First-principles data

| formula | system | theory | remark | minimum He ion energy to give the threshold recoil [eV] | minimum Ne ion energy to give the threshold recoil [eV] | minimum Ar ion energy to give the threshold recoil [eV] | minimum Kr ion energy to give the threshold recoil [eV] | minimum Xe ion energy to give the threshold recoil [eV] | minimum electron energy to give the threshold recoil [keV] |
|---|---|---|---|---|---|---|---|---|---|
| hydroxylated monoclinic HfO2(001), with 7.6 bridging OH per nm², then modified (OH replaced by Br: 3.8 per nm²) | recoil ejection of Br from the surface, kick along the outward normal to the Br atom, which has 2 Br-Hf bonds to the surface and lies 0.87 Å below the highest atom, 1.06 nm² cell at 0 K | r²SCAN molecular dynamics | not checked against measurements; the fragment may still share charge with the slab where its flight was stopped; from the kinematics of one elastic head-on hit from behind, so not a sputtering threshold | 33.8 | 9.53 | 6.91 | 6.14 | 6.52 | 189 |